With r²SCAN, we obtain for Co substituting for Cu in Ta4CuGa [I422] (1 in 4) a substitution energy of -0.28 eV. Calculations on a (101)-oriented Pd4RhTi5 surface [P4/mmm, #123] (8.4 Å thick) with r2SCAN-L (remark: doubtful: it includes the strain energy of another functional's geometry) yield a surface energy of 2.02 J/m2. Experimentally, WO3 (phase not stated) has a band gap of 2.8 eV (indirect, approximate). With HSE06, we obtain for WO3 [P-421m] a calculated widest gap near the Fermi level of 2.498 eV and a calculated gap between filled and empty levels of 2.498 eV. Calculations on Re substituting for Ta (next to 3 N and 3 O) in TaNO [C2/m] (1 in 12) with HISS yield a calculated gap between filled and empty levels of 1.939 eV. Calculations on MgCoCuO3 [Pmn21] with PBEsol yield a density of states within about 0.4 eV of the Fermi level of 0.737 states/eV per atom and a largest spin moment on one atom of 1.675 μB. When bulk Nb2Pt (P42/mnm) is measured, the band gap is 0 eV (a metal, no gap). With HSE06, we obtain for a (101)-oriented Nb2Pt surface [I4/mcm, #140] (12.0 Å thick) a calculated band gap of 0.00 eV. Calculations on RbCaBrI2 [P21/m] with r2SCAN+SOC yield an electron effective mass of 0.79 m_e. Calculations on neutral Mn on the Hf site in F6HfMn [Fm-3m, #225] (supercell of 32 atoms) with r²SCAN yield a mean outward shift of the defect site's first shell of neighbours of -0.122 Å and a largest shift of a host atom of 0.122 Å. With PBEsol, we obtain for O2Pu2S [P-3m1, #164] a magnetic moment of 2.00 μB/atom. Calculations on the (001) surface of NiHfAs2 [Pnma] (13.0 Å film) with PBEsol yield a density of states within about 0.2 eV of the Fermi level of 0.584 states/eV per atom. Calculations on a Ge dopant on a Bi site in Bi6MoO12 [R-3, #148] (site fraction 1/18) with r²SCAN yield a net spin moment of the cell of 1 μB and a largest spin moment on one atom of 0.495 μB. With HSEsol, we obtain for a (010)-oriented BaMg2S3 surface [Immm, #71] (7.7 Å thick) an ionization potential of 5.12 eV. Calculations on the (100) surface of CsNa2TaS4 [I-42m] (14.4 Å film) with LDA yield an ionization potential of 6.05 eV. With N12, we obtain for a (010)-oriented CdCu2In2Se5 surface [Cm, #8] (8.3 Å thick) a calculated band gap of 0.68 eV. Calculations on a (110)-oriented NbRhSb surface [F-43m, #216] (10.9 Å thick) with LDA yield a magnetic moment of 0.00 μB/atom. Calculations on body-centered cubic Au with WC (remark: doubtful) yield a density of states within about 0.4 eV of the Fermi level of 0.301 states/eV per atom.